[DFT-r2SCAN] Ge3Si3N8 (R3, rhombohedral), Ga_Ge, 1/6 substitution: total magnetization of the cell = 0.999 μB, maximum local spin moment = 0.124 μB
[TASK] SrCuGe (P6_3/mmc, hexagonal), Sr_i×, 24-atom simulation cell: D(E) averaged from about 0.4 eV below to about 0.4 eV above EF = 0.342 states/eV per atom
[DFT-r2SCAN] LaPdAlGaGe (C2, monoclinic): lattice parameter a = 6.048 Å, b = 10.76 Å, cell length c = 4.184 Å, mass per unit volume = 7.004 g/cm³, nearest-neighbor distance averaged over all atoms = 2.671 Å, average nearest-neighbor distance around Ga (CN = 4) = 2.569 Å
[vdW-DF3-opt2] Cd7S2Se3Te2 (Cm, monoclinic), Bi_Te (site 1 of 2), 1/6 substitution (remark: doubtful: it includes the strain energy of another functional's geometry): substitution energy = 1.60 eV
[DFT-r2SCAN] Mn2CoAl (F-43m, cubic), Pb_Al, 1/8 substitution (remark: doubtful: the run may have ended in a false, metastable or unconverged electronic or spin state): total magnetization of the cell = 65 μB, maximum local spin moment = 3.690 μB
[TASK] K2NaCrH6 (Fm-3m), neutral Cr interstitial, 30-atom cell (remark: doubtful: the cell, or its vacuum, may be too small for this result): total magnetization of the cell = 14.99 μB
[WC] Ta2NbGe2 (P4/mbm, tetragonal): D(E) averaged from about 0.2 eV below to about 0.2 eV above EF = 0.565 states/eV per atom
[DFT-r2SCAN] ScRhCu2 (P4/mmm, tetragonal), V_Sc×, supercell size: 32 atoms, reference: pure elements: defect formation enthalpy ΔHf = 3.27 eV
[DFT-r2SCAN] Mg2Ir2Al (Immm, orthorhombic): lattice parameter a = 3.858 Å, b = 5.589 Å, cell length c = 7.778 Å
[DFT-r2SCAN] MoIrO6 (P4/mnc, tetragonal): D(E) averaged from about 0.4 eV below to about 0.4 eV above EF = 0.425 states/eV per atom
[DFT-r2SCAN] V6RuCo (Pm-3, cubic), Ni_Co, 1/4 substitution: lattice parameter a = 4.687 Å, average distance from the dopant site to its 12 nearest neighbors = 2.629 Å, ΔV/V (per-atom volumes) = 0.175 %
[HISS] Be2SnSiP4 (I-4), (100) surface, 7.8 Å film: theoretical Eg = 0.00 eV
[DFT-r2SCAN] Fe2P2O7, (010) film, about 12 Å thick, with Sn for the outermost Fe: EA = 3.19 eV
[DFT-HSE06] Hf2PtSe4Te2, neutral Pt-on-Se antisite (site 3 of 4) in a sheet, 27-atom cell: EA = 4.73 eV
[HISS] Sc2NO (001) (C2/c, monoclinic), film 8.9 angstroms in thickness (remark: doubtful: it includes the strain energy of another functional's geometry): specific surface energy = 1.40 J/m^2
[DFT (LDA)] Al2Ge2O7 (010) (P2_1/c, monoclinic), film 9.6 angstroms in thickness: valence band maximum below the vacuum level = 8.01 eV
[HISS] NiRhF6 (11-20) (P312, trigonal), film 9.5 angstroms in thickness: net magnetization = 0.38 μB per atom
[DFT-r2SCAN] Mg2Pt3Pd8 (010) (P-1, triclinic), film 11.8 angstroms in thickness: D(E) averaged from about 0.2 eV below to about 0.2 eV above EF = 1.201 states/eV per atom
[DFT-r2SCAN] Ba3Pd3Cu, (001)-oriented slab, thickness ≈ 15 Å, indices referred to the ordered cell, Pt substituted for the outermost Pd: D(E) averaged from about 0.2 eV below to about 0.2 eV above EF = 0.303 states/eV per atom
[DFT-PBEsol] Sr2Pt3Zn6 (P-62m), (10-10) surface, 20.0 Å film: D(E) averaged from about 0.2 eV below to about 0.2 eV above EF = 0.374 states/eV per atom
[r2SCAN+D3(BJ)] NaGeSbO5 (C2/c, monoclinic): theoretical largest Eg near the Fermi energy = 3.121 eV, theoretical energy separation between the highest filled and lowest empty states = 3.121 eV
[DFT-PBEsol] Pt11Al5 (P2/m, monoclinic), Zn_Pt (site 1 of 7), 1/22 substitution: D(E) averaged from about 0.4 eV below to about 0.4 eV above EF = 0.251 states/eV per atom
[DFT-HSE06] Pb2SnS3 (010) (Pmmn, orthorhombic), film 6.2 angstroms in thickness: theoretical Eg = 0.97 eV
[DFT-r2SCAN] D03 Fe3Ga (Fm-3m, cubic), Cu_Fe (next to 8 Fe), 1/24 substitution: substitution energy = 0.54 eV
[DFT-HSE06] SrZn2GeSi (I4mm), (100) surface, 4.3 Å film (remark: doubtful: it includes the strain energy of another functional's geometry): specific surface energy = 0.86 J/m^2
[AM05] MnCo2Sn (P4/mmm), Ge substituting for Sn, 25% Ge: D(E) averaged from about 0.4 eV below to about 0.4 eV above EF = 0.585 states/eV per atom, near-EF spin polarization = 26.80 %, total magnetization of the cell = 20.01 μB, maximum local spin moment = 3.098 μB
[r2SCAN+rVV10] BaSrZnWO6 (F-43m, cubic), V_Ba×, 40-atom simulation cell: total magnetization of the cell = 1.999 μB, maximum local spin moment = 0.112 μB
[DFT-PBEsol] 4H-Ag (P6_3/mmc, hexagonal), Lu_Ag (site 2 of 2), 1/36 substitution (remark: doubtful): D(E) averaged from about 0.4 eV below to about 0.4 eV above EF = 0.278 states/eV per atom
[DFT-r2SCAN] Nb2W2Mo (110) (Fmm2, orthorhombic), film 5.2 angstroms in thickness: specific surface energy = 3.14 J/m^2
[DFT-HSE06] MgCdZn4O6 (P3, trigonal), V_Zn× (site 2 of 2), supercell size: 36 atoms, reference: pure elements (remark: doubtful: it includes the strain energy of another functional's geometry): defect formation enthalpy ΔHf = 7.48 eV
[DFT-r2SCAN] Zr5Sb3As (P6_3/mcm, hexagonal), Sn_Sb, 1/12 substitution: D(E) averaged from about 0.4 eV below to about 0.4 eV above EF = 0.518 states/eV per atom
[optB88-vdW] TaPt6Ga (P4/mmm, tetragonal), Hf_Ta, 1/4 substitution: D(E) averaged from about 0.4 eV below to about 0.4 eV above EF = 0.332 states/eV per atom